With r²SCAN+rVV10, we obtain for C10H4Br2N4S4 [P2_1/c] a shortest C–H bond length of 1.08 Å, a shortest C–N bond length of 1.32 Å, a smallest carbon–carbon separation d_min of 1.37 Å, a shortest N–S bond length of 1.56 Å, a shortest C–S bond length of 1.72 Å and a shortest C–Br bond length of 1.87 Å.
Calculations on C18H48Ge4Si [R3] with HSE06 hybrid DFT yield a theoretical band-gap energy of 5.67 eV.